VSi2 (vanadium silicide) in P3212, No. 153, point defect Bi_V, substitution level 1/9; MS-PBEl (remark: doubtful: it includes the strain energy of another functional's geometry); substitutional energy 7.0 eV
Ta4NiP in P4/mcc, (101) surface, 3.8 Å film; DFT-r2SCAN; electronic DOS in a window of about ±0.2 eV centered on the Fermi energy 0.817 states/eV per atom
Cr-Mn-Co compound CrMn2Co in P4/mmm, No. 123, (110) face, d_slab = 8.1 Å; optPBE-vdW (remark: doubtful); work function Φ 5.0 eV
ordered Si0.75Ge0.25S in Cm, No. 8; HISS; theoretical E_gap 1.0 eV
MnRhCoGe (manganese rhodium cobalt germanide) in F-43m, No. 216, point defect Pd_Rh, substitution level 1/8; PET-OMat-S (machine-learned potential); substitutional energy 0.5 eV
Cr-Mn-Pd compound Cr2MnPd9 in P4/mmm, No. 123, point defect Zn_Pd (site 3 of 4), substitution level 1/36; DFT-PBEsol; electronic DOS in a window of about ±0.4 eV centered on the Fermi energy 1.130 states/eV per atom; spin polarization near EF 47.01 %; largest local magnetic moment (spin contribution) 3.897 Bohr magnetons
ordered Ba0.5Sr0.5Ga2O4 in Imm2, No. 44; PBEsol+D3(BJ); theoretical maximum gap around the Fermi energy 3.247 eV; theoretical HOMO-LUMO gap 3.247 eV
K2AgCuF6 (potassium silver copper fluoride) in I4/mmm, No. 139, point defect Cu_i^0, 30-site supercell; DFT-PBEsol; electronic DOS in a window of about ±0.4 eV centered on the Fermi energy 0.349 states/eV per atom
Rb2KOCl in Cmcm; DFT-HSE06; cell volume per atom 30 A^3/atom
ordered In0.25Ga0.5Al0.25As in C2, No. 5; r2SCAN+rVV10; cell volume per atom 24 A^3/atom
In4N2PSb in Amm2, No. 38, point defect Ru_Sb, substitution level 1/4; DFT-HSE06; substitutional energy -0.2 eV
La-Au-Al compound La2Au6Al in P-3m1, No. 164; DFT-PBEsol; electronic DOS in a window of about ±0.4 eV centered on the Fermi energy 0.470 states/eV per atom
PdGa4Al in I4/mcm, neutral Ga-on-Al antisite, 24-atom cell; DFT-PBEsol (remark: doubtful); electronic DOS in a window of about ±0.4 eV centered on the Fermi energy 0.270 states/eV per atom
ordered ZnSi0.5Ge0.5P2 in I-4, No. 82; MACE-MPA-0 (machine-learned potential); modulus of rigidity (Hill average) 39.48 GPa; Young's modulus E in the Hill approximation 102.4 GPa; max. Γ phonon freq. (computed cell) 413.6 cm⁻¹; energy relative to the composition-weighted average of ZnSiP2 and ZnGeP2 in their I-42d forms -4.195 meV per atom; Poisson's ratio (Hill) 0.296; polycrystalline longitudinal elastic wave velocity vl 6.088 km/s
BiSb3Te6, slab model of the (010) surface, about 8 Å thick, orientation given in the ordered crystal's axes, with selenium in place of the outermost tellurium; DFT-HSE06; conduction band minimum below the vacuum level 4.2 eV
Fe2Co5Si (iron cobalt silicide) in Pbam, No. 55, point defect Co_Si^0, 32-site supercell; DFT-r2SCAN; electronic DOS in a window of about ±0.4 eV centered on the Fermi energy 0.584 states/eV per atom; spin polarization near EF -43.90 %; total spin moment per cell 56.13 Bohr magnetons; largest local magnetic moment (spin contribution) 2.995 Bohr magnetons
ScRuRh2B (scandium ruthenium rhodium boride) in P4/mmm, No. 123; DFT-r2SCAN; lattice constant a 4.071 Å; c 4.130 Å
Ag-Cu compound Ag5Cu4 in Fmmm, No. 69; optPBE-vdW; electronic DOS in a window of about ±0.2 eV centered on the Fermi energy 0.277 states/eV per atom
GdBiS3 (gadolinium bismuth sulfide) in Cm, No. 8; MACE-MPA-0 (machine-learned potential); bulk modulus B0 27 GPa
In4GaAlAs6 (indium gallium aluminum arsenide) in C222, No. 21, point defect Sn_In (site 1 of 2), substitution level 1/8; DFT-PBEsol (remark: doubtful: it relaxed to a cell whose proportions differ from the given one's by over 8%); substitutional energy 0.7 eV
Nb4AlB (niobium aluminum boride) in P4/mcc, No. 124; DFT-PBEsol; wavenumber of the lowest-lying optical phonon at the Brillouin zone centre (negative if imaginary) 78.06 cm⁻¹
BaIrPtO6 (barium iridium platinum oxide) in P312, No. 149, point defect V_O^0, 27-atom supercell, referenced to the pure elements; DFT-PBEsol (remark: doubtful); defect formation energy 2.3 eV
ordered Hf0.5Ti0.5SSe in P2/m, No. 10, point defect Sb_Ti, substitution level 1/4; r2SCAN+D3(BJ); substitutional energy 3.9 eV
Pd3PtO2Cl4 in C2/m, No. 12; DFT-r2SCAN; cell volume per atom 20 A^3/atom